Calculated properties

Task: estimate the GAM result for the (110) surface of MnCoPtAl [F-43m] (6.3 Å film) (remark: doubtful).
Answer: spin polarisation near the Fermi level -39.20 %

Q: What does r2SCAN give for a Cu3GeO4(010) slab [Pmn21, no. 31] (10.9 Å film)?
A: The spin polarisation near the Fermi level is -97.03 % and the largest spin moment on one atom is 0.373 μB.

Q: What does r2SCAN give for Sn substituting for As in CuCoAs [P4/nmm] (1 in 8) (remark: doubtful)?
A: The spin polarisation near the Fermi level is 17.21 %, the net spin moment of the cell is 2.935 μB and the largest spin moment on one atom is 0.424 μB.

Task: estimate the AM05 result for CsRbIrClBr5 [Imm2] (remark: doubtful: the smearing may have much effect on the result).
Answer: spin polarisation near the Fermi level -30.43 % and largest spin moment on one atom 0.623 μB

Task: estimate the HSEsol result for Ni4Pd3Al [Fmmm, no. 69].
Answer: spin polarisation near the Fermi level -31.32 % and largest spin moment on one atom 0.816 μB

Q: What does r2SCAN give for a Co2Ni(001) slab [I41/amd, no. 141] (10.3 Å film) (remark: doubtful)?
A: The spin polarisation near the Fermi level is -58.69 %.

Task: estimate the HISS result for a Ta6Cr5Mn(001) slab [Immm, no. 71] (6.5 Å film) (remark: doubtful).
Answer: spin polarisation near the Fermi level -46.70 %

Task: estimate the r2SCAN result for a W dopant on a Cr site (W_Cr) in CaLa2CrO6 [R-3, no. 148] (1 in 4).
Answer: spin polarisation near the Fermi level 100 %, net spin moment of the cell 8 μB and largest spin moment on one atom 2.298 μB

Q: What does HSE06 give for a CoIn(10-10) slab [P6/mmm, no. 191] (10.4 Å film) (remark: doubtful)?
A: The spin polarisation near the Fermi level is -11.88 %.

Task: estimate the r2SCAN result for a neutral Mg-on-In antisite (Mg_In) (site 2 of 2) in MgIn2VO6 [R3, no. 146] (40-atom cell).
Answer: spin polarisation near the Fermi level 69.47 %, net spin moment of the cell 3 μB and largest spin moment on one atom 0.796 μB

Task: estimate the r2SCAN result for a Cr dopant on a Pd site (Cr_Pd) in TaPd2 [Immm, no. 71] (1 in 18).
Answer: spin polarisation near the Fermi level -1.03 %

Task: estimate the r2SCAN result for Fe4Co [Fmmm, no. 69].
Answer: spin polarisation near the Fermi level -48.93 % and largest spin moment on one atom 2.803 μB

Task: estimate the PBEsol result for a Mn dopant on a Mg site (Mn_Mg) in MgSc3S [Pm-3m, no. 221] (1 in 8).
Answer: spin polarisation near the Fermi level -3.78 %, net spin moment of the cell 3.287 μB and largest spin moment on one atom 3.995 μB

Task: estimate the r2SCAN+rVV10 result for a cobalt monogermanide(100) slab [Pnma, no. 62] (13.4 Å film).
Answer: spin polarisation near the Fermi level -31.96 % and largest spin moment on one atom 1.656 μB

Task: estimate the LDA result for a FeCo5(10-10) slab [P-62m, no. 189] (3.7 Å film) (remark: doubtful).
Answer: spin polarisation near the Fermi level -71.78 %

Q: What does HSE03 give for a BaMnFeAs2(100) slab [I-4m2, no. 119] (7.9 Å film) (remark: doubtful)?
A: The spin polarisation near the Fermi level is -5.05 %.

Q: What does PBEsol give for SrCuFeCoF8 [Cmm2, no. 35]?
A: The spin polarisation near the Fermi level is -81.48 %, the largest spin moment on one atom is 3.664 μB and the energy of mixing from SrCuCo2F8 and SrCuFe2F8 in the Cmmm structure is -3.091 meV/atom.

Q: What does r2SCAN give for La2CrGa6 [Fm-3m, no. 225] (remark: not the ground state)?
A: The spin polarisation near the Fermi level is -19.37 % and the largest spin moment on one atom is 3.272 μB.

Task: estimate the PBEsol result for YbFeGe [C2/m, no. 12].
Answer: spin polarisation near the Fermi level -16.65 % and largest spin moment on one atom 1.282 μB

Task: estimate the HSE06 result for a neutral Co-on-Sc antisite (Co_Sc) in Sc2CoAl3 [P63/mmc, no. 194] (36-atom cell).
Answer: spin polarisation near the Fermi level 4.20 % and largest spin moment on one atom 1.982 μB

Q: What does r2SCAN give for IrRuCo2Ni4Al8 [Fmm2, no. 42]?
A: The spin polarisation near the Fermi level is -6.45 %.

Q: What does HSE06 give for a Ti dopant on a vanadium site (Ti_V) (site 1 of 2) in V3Mo5N8 [P-6m2, no. 187] (16.7% Ti)?
A: The spin polarisation near the Fermi level is -20.43 %, the net spin moment of the cell is 7.569 μB and the largest spin moment on one atom is 1.514 μB.

Task: estimate the HSE06 result for a (010)-oriented film of manganese tetraboride (about 11 Å thick).
Answer: spin polarisation near the Fermi level -12.56 % and largest spin moment on one atom 2.212 μB

Task: estimate the MS-PBEl result for a Mg2TiAu3(110) slab [P4/mmm, no. 123] (8.9 Å film) (remark: doubtful).
Answer: spin polarisation near the Fermi level 12.10 %

Task: estimate the PBEsol result for RuPd7Pt [Imm2, no. 44].
Answer: spin polarisation near the Fermi level 0.36 %

Q: What does r2SCAN give for a Co dopant on a Cr site (Co_Cr) in L12 CrPt3 (1 in 8)?
A: The spin polarisation near the Fermi level is 40.34 % and the largest spin moment on one atom is 3.175 μB.

Q: What does PBEsol give for a Co4NiCu2(11-20) slab [R3m, no. 160] (3.7 Å film) (remark: doubtful)?
A: The spin polarisation near the Fermi level is -68.12 %.

Q: What does r2SCAN+rVV10 give for a Zn dopant on an Al site (Zn_Al) in nickel aluminate [Fd-3m, no. 227] (1 in 16)?
A: The spin polarisation near the Fermi level is -97.20 % and the net spin moment of the cell is 17 μB.

Task: estimate the rVV10 result for Hf2VS4Te2 [C2/m, no. 12].
Answer: spin polarisation near the Fermi level 73.72 %, shear modulus (Hill average) 14.49 GPa, Young's modulus (Hill average) 36.91 GPa, largest spin moment on one atom 1.422 μB and Poisson's ratio (Hill average) 0.274

Task: estimate the rev-vdW-DF2 result for a two-dimensional structure of HgIrCl6 [C2, no. 5] (2 layers).
Answer: spin polarisation near the Fermi level -30.55 % and largest spin moment on one atom 0.401 μB

Task: estimate the r2SCAN result for a FePt2Ni(100) slab [I-4m2, no. 119] (5.6 Å film) (remark: doubtful).
Answer: spin polarisation near the Fermi level -51.62 %

Task: estimate the r2SCAN+D3(BJ) result for a two-dimensional structure of VSnS2Se2 [Pm, no. 6] (2 layers) (remark: doubtful).
Answer: spin polarisation near the Fermi level 65.27 %